Simulation summary

r2SCAN+U predicts that LaMgMnSnO6 [Pc] has a distance to the convex hull of 127 meV/atom, a crystallographic density D$_x$ of 6.00 g/cm^3 and an E$_{form}$ (SOC) of -2.593 eV/atom.